amorphous InGaZnO_x (In/Ga/Zn molar ratio 1/4/1), Ga atom (bonded to 4 O; 3.13 Å from the defect) at an O vacancy holding one H (charge +1; as H on metal; the missing O was bonded to 2 Ga; nearest metals Ga at 1.8 Å, Ga at 2.4 Å, Zn at 2.7 Å, Ga at 2.9 Å and Zn at 3.0 Å); r2SCAN meta-GGA (remark: not checked against measurements; a learned potential made the glass; without the cell's charged background, about 0.2 eV higher per unit of positive charge; with the core hole its sign may differ); Ga 1s BE shift (initial state only) vs. mean Ga BE of the defect-free film 0.77 eV; initial-state ΔBE(Ga 1s) vs. the same atom without the defect 0.07 eV
amorphous gallium-zinc oxide (5:1 Ga:Zn), Ga atom (bonded to 4 O; 2.94 Å from the defect) at an O vacancy (charge +2; the missing O was bonded to 3 Ga; nearest metals Ga at 2.2 Å, Ga at 2.3 Å, Ga at 2.4 Å, Ga at 2.9 Å and Ga at 3.3 Å); r2SCAN meta-GGA (remark: not checked against measurements; a learned potential made the glass; without the cell's charged background, about 0.2 eV higher per unit of positive charge; with the core hole its sign may differ); Ga 1s BE shift (initial state only) vs. mean Ga BE of the defect-free film 0.57 eV; initial-state ΔBE(Ga 1s) vs. the same atom without the defect 0.18 eV